{"compound": "monoclinic ZrO2 (P21/c) (-101) surface", "system": "with water at a chemical potential of -1.0 eV from a free molecule's energy at 0 K, lowest termination found", "method": "r²SCAN+rVV10", "remark": "not checked against measurements", "water coverage [H2O per nm²]": 8.5}